Simulation summary

zincblende cadmium(II) telluride, complex formed by hydrogen at an interstitial site and a tellurium vacancy, charge -1, atom: Te with 4 Cd at 2.82 to 3.25 Å, 4.3 Å from the defect; HSE06 ΔSCF on r²SCAN geometries (remark: such values missed their lab check, which had only other elements); core-level Te 3d binding-energy shift (relative to the perfect crystal) -0.35 eV